| crystal | case | theory | remark | result |
|---|---|---|---|---|
| InGaZnO4 (amorphous) | Zn atom (neighbours O at 1.89, 1.91 and 2.05 Å; H at 1.82 Å; nearest metal Zn at 3.17 Å; 1.82 Å from the defect) at an O vacancy with one H 2.7 Å away (charge 0; as H on metal; the missing O was bonded to 1 In, 1 Ga and 1 Zn; the metals nearest to the vacant site are In at 2.0 Å, Zn at 2.1 Å, Zn at 2.3 Å, Zn at 3.1 Å and In at 3.2 Å) | HSE06 on r2SCAN geometries | a learned potential made the glass; the structure isn't a minimum in HSE06; it may ionize in a larger cell; this form is never the stable one in HSE06 | s contribution to the local spin moment in the PAW sphere 0.003 electrons; p-projected spin density integrated over the atomic PAW sphere 0.010 electrons; d spin density integrated over the atom's PAW sphere 0.003 electrons |
| amorphous InGaZnO_x (In/Ga/Zn molar ratio 1/4/1) | Ga atom (neighbours O at 1.86, 1.93, 1.94, 2.04 and 2.26 Å; H at 1.85 Å; nearest metal Zn at 2.84 Å; 1.85 Å from the defect) at an O vacancy holding one H (charge 0; as H on metal; the missing O was bonded to 2 Ga; nearest metals Ga at 1.7 Å, Ga at 2.1 Å, Ga at 2.7 Å, Zn at 2.8 Å and Zn at 3.1 Å) | r2SCAN | a learned potential made the glass; it may ionize in a larger cell; this form is never the stable one in HSE06 | s contribution to the local spin moment in the PAW sphere 0.016 electrons; p-projected spin density integrated over the atomic PAW sphere 0.021 electrons; d spin density integrated over the atom's PAW sphere 0.009 electrons |
| amorphous InGaZnO_x (In/Ga/Zn molar ratio 1/2/1) | O atom (neighbours Zn at 1.91 Å (which has 4 O), Ga at 1.97 Å (4 O), Zn at 2.11 Å (5 O), In at 2.15 Å (6 O); 3.38 Å from the defect) at an O vacancy holding one H (charge 0; as H on metal; the missing O was bonded to 1 In, 1 Ga and 1 Zn; nearest metals Zn at 1.7 Å, Ga at 2.0 Å, In at 2.6 Å, Ga at 3.1 Å and Ga at 3.3 Å) | HSE06 on r2SCAN geometries | a learned potential made the glass; it may ionize in a larger cell; this form is never the stable one in HSE06 | s contribution to the local spin moment in the PAW sphere 0.005 electrons; p-projected spin density integrated over the atomic PAW sphere 0.037 electrons |
| a-In-Ga-O (cation ratio In:Ga = 1:2) | In atom (neighbours O at 2.12, 2.13, 2.17, 2.19 and 2.22 Å; H at 2.05 Å; nearest metal In at 2.97 Å; 2.05 Å from the defect) at an O vacancy holding one H (charge 0; as H on metal; the missing O was bonded to 2 In and 2 Ga; nearest metals Ga at 1.8 Å, In at 2.0 Å, In at 2.3 Å, Ga at 2.5 Å and Ga at 3.7 Å) | HSE06 on r2SCAN geometries | a learned potential made the glass; it may ionize in a larger cell; this form is never the stable one in HSE06 | s contribution to the local spin moment in the PAW sphere 0.005 electrons; p-projected spin density integrated over the atomic PAW sphere 0.004 electrons; d spin density integrated over the atom's PAW sphere 0.002 electrons |
| amorphous InGaZnO_x (In/Ga/Zn molar ratio 1/1/4) | O atom (neighbours Zn at 1.98 Å (which has 5 O), Zn at 2.02 Å (4 O), Zn at 2.06 Å (4 O), In at 2.08 Å (3 O); 4.28 Å from the defect) at an O vacancy holding one H (charge 0; as H on metal; the missing O was bonded to 1 In and 2 Zn; nearest metals Zn at 1.6 Å, In at 2.1 Å, In at 2.5 Å, Ga at 3.0 Å and Zn at 3.0 Å) | HSE06 on r2SCAN geometries | a learned potential made the glass; this form is never the stable one in HSE06 | s contribution to the local spin moment in the PAW sphere 0.006 electrons; p-projected spin density integrated over the atomic PAW sphere 0.065 electrons |
| amorphous InGaZnO_x (In/Ga/Zn molar ratio 1/1/2) | H atom (neighbours Zn at 1.61 Å (which has 3 O), Zn at 2.21 Å (4 O), In at 2.34 Å (6 O); nearest O at 2.34 and 2.52 Å) at an O vacancy with one H 4.3 Å away (charge 0; as H on metal; the missing O was bonded to 2 In and 2 Zn; the metals nearest to the vacant site are Zn at 1.9 Å, In at 2.1 Å, Zn at 2.2 Å, Zn at 2.6 Å and Zn at 3.2 Å) | HSE06 on r2SCAN geometries | a learned potential made the glass; it may ionize in a larger cell; this form is never the stable one in HSE06 | s contribution to the local spin moment in the PAW sphere 0.007 electrons |
| a-Ga-Zn-O (cation ratio Ga:Zn = 2:1) | Ga atom (neighbours O at 1.85, 1.94, 1.95, 1.96 and 1.98 Å; nearest metal Ga at 3.09 Å; 4.43 Å from the defect) at an O vacancy (charge +1; the missing O was bonded to 2 Ga and 1 Zn; nearest metals Ga at 1.7 Å, Zn at 2.3 Å, Ga at 3.1 Å, Ga at 3.3 Å and Ga at 3.4 Å) | LAK on r2SCAN geometries | a learned potential made the glass; it may ionize in a larger cell; this form is never the stable one in HSE06 | s contribution to the local spin moment in the PAW sphere 0.002 electrons; p-projected spin density integrated over the atomic PAW sphere 0.000 electrons; d spin density integrated over the atom's PAW sphere 0.000 electrons |
| a-Ga-Zn-O (cation ratio Ga:Zn = 5:1) | O atom (neighbours Ga at 1.80 Å (which has 3 O), Ga at 1.82 Å (4 O); 3.53 Å from the defect) at an O vacancy holding one H (charge 0; as H on metal; the missing O was bonded to 3 Ga; nearest metals Ga at 1.8 Å, Ga at 1.9 Å, Ga at 2.5 Å, Ga at 3.0 Å and Zn at 3.0 Å) | r2SCAN | a learned potential made the glass; this form is never the stable one in HSE06 | s contribution to the local spin moment in the PAW sphere 0.005 electrons; p-projected spin density integrated over the atomic PAW sphere 0.147 electrons |
| amorphous Ga2O3 | Ga atom (neighbours O at 1.83, 1.83, 1.86 and 1.88 Å; nearest metal Ga at 2.82 Å; 4.97 Å from the defect) at an O vacancy holding one H (charge 0; as H on metal; the missing O was bonded to 3 Ga; nearest metals Ga at 1.9 Å, Ga at 2.1 Å, Ga at 2.3 Å, Ga at 3.1 Å and Ga at 3.1 Å) | LAK on r2SCAN geometries | a learned potential made the glass; this form is never the stable one in HSE06 | s contribution to the local spin moment in the PAW sphere 0.005 electrons; p-projected spin density integrated over the atomic PAW sphere 0.004 electrons; d spin density integrated over the atom's PAW sphere 0.001 electrons |
| a-Ga-Zn-O (cation ratio Ga:Zn = 1:1) | Zn atom (neighbours O at 1.92, 2.02 and 2.19 Å; nearest metal Zn at 2.78 Å; 2.73 Å from the defect) with the most spin in its sphere at an O vacancy holding one H (charge 0; as H on metal; the missing O was bonded to 1 Ga and 3 Zn; nearest metals Zn at 1.7 Å, Zn at 2.0 Å, Ga at 2.2 Å, Zn at 2.7 Å and Zn at 3.0 Å) | LAK on r2SCAN geometries | a learned potential made the glass; it may ionize in a larger cell; this form is never the stable one in HSE06 | s contribution to the local spin moment in the PAW sphere 0.087 electrons; p-projected spin density integrated over the atomic PAW sphere 0.055 electrons; d spin density integrated over the atom's PAW sphere 0.003 electrons |